Simulation summary

orthorhombic Sr<sub>2</sub>CaMn<sub>6</sub>O<sub>9</sub> (Immm, orthorhombic); r²SCAN+U; largest local moment 3.98 μB; volume magnetization μ<sub>0M</sub> 0.00 T; energy gain of the FM state over the most stable alternative spin configuration -116 meV per magnetic atom
triclinic Cs<sub>6</sub>PdTa<sub>4</sub>Cl<sub>4</sub>F<sub>24</sub> (P-1, triclinic); HSE; theoretical E<sub>g</sub> 3.45 eV
orthorhombic Sc<sub>3</sub>Se<sub>4</sub> (Cmmm, orthorhombic); r²SCAN; B<sub>0</sub> 66 GPa
MgZnSiO4 (Imma); r²SCAN; B<sub>0</sub> 201 GPa
half-Heusler ZrPtPb, temperature: 300; derived from AMSET without the carriers' screening of phonons (r²SCAN's bands fitted to HSE06's, with spin-orbit coupling), and from the phonons' Boltzmann equation (r²SCAN); ZT_max (p-type, T = 900 K, κ<sub>ph</sub> scaled from 300 K) 0.95
monoclinic Mg<sub>4</sub>HfN<sub>4</sub> (P2/m, monoclinic); r²SCAN; ρ<sub>calc</sub> 4.85 g cm⁻³; E<sub>compound</sub> − E<sub>competing</sub> phases 252 meV/atom; E<sub>coh</sub> per atom 4.60 eV/atom
shcherbinaite (vanadium pentoxide); r²SCAN+U; ion-clamped dielectric constant 4.93; min. optical phonon freq. 66 cm^-1; top of the phonon spectrum at Γ with the LO–TO correction applied 1110 cm^-1; refractive index for light polarised along the slowest principal axis 2.41; max. principal BEC of V 6.60 e; vs lab value: electronic permittivity = 4
α-lithium metaborate; r²SCAN; shear modulus 37 GPa; tensile modulus 92 GPa